Computed values

* monoclinic Ga7AlP3As5 [Cm, No. 8], biaxially strained by +0.8% in the (001) plane: GFN1-xTB (tight binding) volume 23.3 Å³ per atom
* monoclinic ZrSnO4 [Pc, No. 7]: DFT (PBE) volume 12.2 Å³ per atom
* cubic RuCuAl [F-43m, No. 216], biaxially strained by -1.5% in the (111) plane: DFT (PBE) volume 15.1 Å³ per atom
* tetragonal Zr3HfO8 [P-4m2, No. 115], biaxially strained by -2% in the (001) plane: PET-OMat-S (machine-learned potential) volume 11.1 Å³ per atom